Simulation summary

| formula | symmetry | functional | remark | formation energy from the elements [eV atom⁻¹] |
|---|---|---|---|---|
| iron palladium | Pm-3m | DFT-PBEsol | not the ground state | 0.09 |
| Co3Cu intermetallic | Pmmn | DFT (r2SCAN) | doubtful: it includes the strain energy of another functional's geometry | 0.08 |
| ordered IrNiGe0.5Si0.5 | P4mm | hybrid DFT (HSE06) | - | -0.38 |
| SnSi4C5 | P3m1 | PET-MAD-S 1.6 (machine-learned potential) | - | 0.00 |
| zinc indium bismuth telluride ZnInBiTe | R3m | DFT-PBEsol | - | -0.10 |
| scandium tin sulfide Sc6Sn2S | P-3m1 | BEEF-vdW | - | -0.72 |
| Ni3Cu intermetallic | Pmmn | DFT-PBEsol | - | 0.05 |
| Au3AgIn3Sb2 | C222 | hybrid DFT (HSE06) | doubtful: it includes the strain energy of another functional's geometry | -0.11 |
| Nb2Ga3 intermetallic | Cmcm | SevenNet-0 (machine-learned potential) | - | -0.18 |
| Sc5NbRu8In2 intermetallic | P2/m | r2SCAN+SOC | doubtful: it includes the strain energy of another functional's geometry | -0.50 |
| Ti2TaCr intermetallic | P4/mmm | RPA@r2SCAN | - | 0.11 |
| NdSH | P4/nmm | DFT (r2SCAN) | - | -1.75 |
| La3Pt7Pd2 intermetallic | R-3m | PET-OMat-S (machine-learned potential) | - | -0.95 |
| La4Y2Ge3Se3 | C2/m | optB88-vdW | doubtful: it includes the strain energy of another functional's geometry | -1.47 |
| cesium silver cadmium fluoride CsAg2CdF5 | Immm | PET-MAD-S 1.6 (machine-learned potential) | - | -1.98 |
| Na4K2I5Cl | C2/m | AM05 | doubtful: it includes the strain energy of another functional's geometry | -1.59 |
| La3LuTe2SeS | Pm | DFT (LDA) | doubtful: it includes the strain energy of another functional's geometry | -1.80 |
| Cu4SrCS | P-6m2 | SCAN | doubtful: it includes the strain energy of another functional's geometry | 0.43 |
| AlNbO4 | Cmcm | WC | doubtful: it includes the strain energy of another functional's geometry | -2.73 |
| MgAgAlTe3 | Cm | hybrid DFT (HSE06) | - | -0.65 |
| ordered LaFeSi0.5Ge1.5 | P1 | DFT (r2SCAN) | - | -0.48 |
| rhombohedral β-CuCNS | - | DFT (LDA) | - | 0.10 |
| Ta12AlSi5C6 | P-62m | DFT-PBEsol | - | -0.59 |
| K2MnCl4Br2 | I4/mmm | DFT (LDA) | doubtful: it includes the strain energy of another functional's geometry | -1.52 |
| Rb3VCO8 | Cm | DFT-PBEsol | - | -1.74 |
| Nb4Ag3Au5 | I4mm | MACE-MPA-0 (machine-learned potential) | - | -0.08 |
| W4Mn3 | R-3m | r2SCAN+rVV10 | doubtful | 0.21 |
| potassium selenide KSe3 | C2 | MACE-MPA-0+D3(BJ) (machine-learned potential) | - | -0.52 |
| VSb3Te8 | R-3m | vdW-DF | doubtful: it includes the strain energy of another functional's geometry | -0.02 |
| titanium tantalum nickel silicide TiTa2NiSi4 | Pmm2 | BEEF-vdW | doubtful: it includes the strain energy of another functional's geometry | -0.28 |
| hafnium zirconium tungsten nitride Hf3Zr2WN6 | P3m1 | PET-OMAD-S (machine-learned potential) | - | -1.61 |
| PbMn4Se2Te3 | I-4m2 | PET-OMat-S (machine-learned potential) | - | -0.21 |